BSF [P3m1] by r2SCAN+D3(BJ) -> calculated minimum direct energy gap 5.085 eV
zinc(II) oxide (ZnO), uniaxially strained by +2% along [11-20], zero transverse strain by HSE06 -> calculated minimum direct energy gap 2.457 eV, ΔE vs. the undeformed cell 3.111 meV per atom, σ (uniaxial, tension positive) 4.143 GPa; vs measured: unstrained ZnO (wurtzite, P63mc): band gap 3.37 eV